First-principles data

* quartz (SiO2) [P3221, trigonal], K(i)–Al(Si), charge +1, spin 1/2, about C1 symmetry, nucleus: O with 2 Si at 1.61 to 1.63 Å, 4.84 Å from the atom with the most spin: PBEsol on HSE06 geometries (remark: HSE06, which gave the structure, may spread the hole too far) isotropic ¹⁷O hyperfine coupling a -7.54 MHz, axial ¹⁷O hyperfine coupling b (A∥ = a + 2b) -4.76 MHz, quadrupole coupling eQVzz/h of ¹⁷O -4.99 MHz, net spin on the atom (in its Voronoi cell) 0.029 electrons
* monoclinic Ga2O3, Li(i)–Fe(Ga), charge +1, spin 5/2, on the Ga site with 6 O at a mean 2.00 Å, about C1 symmetry, nucleus: O with 2 Ga at 1.83 to 1.96 Å and 1 Fe at 1.94 Å, 1.94 Å from the atom with the most spin: HSE isotropic ¹⁷O hyperfine coupling a -13.7 MHz, axial ¹⁷O hyperfine coupling b (A∥ = a + 2b) -2.59 MHz, quadrupole coupling eQVzz/h of ¹⁷O 4.41 MHz, field-gradient asymmetry η 0.64, net spin on the atom (in its Voronoi cell) 0.147 electrons, net s spin on the atom (in its PAW sphere) 0.008 electrons
* rutile TiO2 [P42/mnm, tetragonal], H(i)–Mg(Ti), charge 0, spin 1/2, about C1 symmetry, nucleus: O with 1 Mg at 2.09 Å and 2 Ti at 2.09 Å, with the most spin: r2SCAN on HSE06 geometries (remark: this charge is never the stable one; in a test radical the isotropic part was over 25% off the all-electron value) isotropic ¹⁷O hyperfine coupling a -96.8 MHz, axial ¹⁷O hyperfine coupling b (A∥ = a + 2b) -121 MHz
* monoclinic ZrO2, Mg(Zr)–C(O), charge -1, spin 1/2, on the O site with 3 Zr at a mean 2.09 Å, about C1 symmetry, nucleus: O with 3 Zr at 2.04 to 2.13 Å, 2.81 Å from the atom with the most spin: DD-PBE0 on HSE06 geometries (remark: this charge is never the stable one) isotropic ¹⁷O hyperfine coupling a -4.36 MHz, axial ¹⁷O hyperfine coupling b (A∥ = a + 2b) -1.40 MHz, net spin on the atom (in its Voronoi cell) 0.008 electrons
* diamond (C), O(C)–Mg(C), charge +2, spin 1, about C3v symmetry, nucleus: O with 3 C at 1.58 Å and 1 Mg at 1.77 Å, part of the defect, 3.03 Å from the atom with the most spin: r2SCAN on HSE06 geometries (remark: in a test radical the isotropic part was over 25% off the all-electron value) isotropic ¹⁷O hyperfine coupling a 9.77 MHz, axial ¹⁷O hyperfine coupling b (A∥ = a + 2b) 0.17 MHz
* polar orthorhombic HfO2 [Pca21, orthorhombic], Y(Hf)–Y(Hf), charge -1, spin 1/2, about C1 symmetry, nucleus: O with 2 Hf at 2.12 to 2.15 Å, 1 O at 2.37 Å and 1 Y at 2.38 Å, with the most spin: HSE (remark: this charge is never the stable one; the electron may be partly the host's own) isotropic ¹⁷O hyperfine coupling a -49.6 MHz, axial ¹⁷O hyperfine coupling b (A∥ = a + 2b) -104 MHz, quadrupole coupling eQVzz/h of ¹⁷O -11.5 MHz, field-gradient asymmetry η 0.14, net spin on the atom (in its Voronoi cell) 0.671 electrons, net s spin on the atom (in its PAW sphere) 0.011 electrons
* Si2N2O [Cmc21], C on N's site next to C on N's site, charge 0, spin 1, about C1 symmetry, nucleus: O with 2 Si at 1.62 Å, 2.77 Å from the atom with the most spin: PBEsol on HSE06 geometries isotropic ¹⁷O hyperfine coupling a -12.2 MHz, axial ¹⁷O hyperfine coupling b (A∥ = a + 2b) 1.36 MHz, quadrupole coupling eQVzz/h of ¹⁷O -4.74 MHz, net spin on the atom (in its Voronoi cell) 0.035 electrons
* cubic Y2O3 [Ia-3, cubic], Vac(Y)–Zr(Y), charge -1, spin 1/2, on the Y site with 6 O at a mean 2.28 Å and the Y site with 6 O at a mean 2.28 Å, about C1 symmetry, nucleus: O with 3 Y at 2.15 to 2.20 Å, 3.19 Å from the atom with the most spin: PBEsol on HSE06 geometries (remark: this charge is never the stable one) isotropic ¹⁷O hyperfine coupling a -3.30 MHz, axial ¹⁷O hyperfine coupling b (A∥ = a + 2b) -10.7 MHz, quadrupole coupling eQVzz/h of ¹⁷O -2.07 MHz, net spin on the atom (in its Voronoi cell) 0.075 electrons
* wurtzite ZnO, N(O)–Li(Zn), charge -1, spin 1/2, about C3v symmetry, nucleus: O with 1 Li at 1.92 Å and 3 Zn at 1.93 to 1.94 Å, 3.35 Å from the atom with the most spin, mean of 3 alike: DD-PBE0 on HSE06 geometries isotropic ¹⁷O hyperfine coupling a -1.53 MHz, axial ¹⁷O hyperfine coupling b (A∥ = a + 2b) -1.19 MHz, quadrupole coupling eQVzz/h of ¹⁷O 2.82 MHz, net spin on the atom (in its Voronoi cell) 0.005 electrons
* HfZrO4 [Pc], W on Hf's site next to interstitial O, polar orthorhombic phase, Hf and Zr in alternate (001) planes, charge -2, spin 1, about C1 symmetry, nucleus: O with 3 Zr at 2.07 to 2.87 Å, 1 Hf at 2.08 Å and 2 O at 2.29 to 2.37 Å, part of the defect, 3.17 Å from the atom with the most spin: r2SCAN on HSE06 geometries (remark: in a test radical the isotropic part was over 25% off the all-electron value) isotropic ¹⁷O hyperfine coupling a 0.06 MHz, axial ¹⁷O hyperfine coupling b (A∥ = a + 2b) -0.25 MHz
* α-Al2O3 [R-3c], N on O's site next to interstitial Cu, charge -1, spin 1/2, about C1 symmetry, nucleus: O with 4 Al at 1.87 to 1.99 Å, 1.91 Å from the atom with the most spin: DD-PBE0 on HSE06 geometries (remark: this charge is never the stable one) isotropic ¹⁷O hyperfine coupling a -25.3 MHz, axial ¹⁷O hyperfine coupling b (A∥ = a + 2b) -2.25 MHz, quadrupole coupling eQVzz/h of ¹⁷O 2.89 MHz, net spin on the atom (in its Voronoi cell) 0.015 electrons
* cassiterite (SnO2), Ca(Sn), charge +1, spin 3/2, about Cs symmetry, nucleus: O with 2 Sn at 2.13 to 2.14 Å and 1 Ca at 2.32 Å, with the most spin, mean of 3 alike: DD-PBE0 on HSE06 geometries (remark: the ground state is unsure) isotropic ¹⁷O hyperfine coupling a -15.9 MHz, axial ¹⁷O hyperfine coupling b (A∥ = a + 2b) -43.3 MHz, quadrupole coupling eQVzz/h of ¹⁷O -14.0 MHz, net spin on the atom (in its Voronoi cell) 0.883 electrons